Pb8C7Ge (space group P3m1) | rev-vdW-DF2 | volume: 20 Å³/atom